Simulation summary

PBEsol predicts that the LaNb2O6(110) surface in C2/m (14.7 Å thick layer) has an electron affinity of 3.23 eV.
PBE0 predicts that AgCdHgAlS4 in Ama2 has a calculated band gap of 2.46 eV.
r²SCAN gives NdIrInAl3Ga in Fmmm (remark: not the ground state) a magnetic moment of 0.46 μB/atom.
HSE06 predicts that the In2Ga3AsSb4(010) surface in Imm2 (4.4 Å thick layer) has a calculated smallest direct gap of 1.109 eV.